At the Boltzmann equation in r²SCAN level, SrAgP (space group P63/mmc, no. 194) shows an average lattice thermal conductivity at 300 K from the Boltzmann transport equation with r2SCAN of 3.79 W/mK, a maximum-to-minimum directional phonon thermal conductivity ratio at 300 K from the r²SCAN functional of 1.2, a lowest directional κ_L at 300 K (r2SCAN) of 3.26 W/mK and a mean relative spectral width of the phonon modes at 300 K from Boltzmann transport theory at the r²SCAN level of 1.3 %.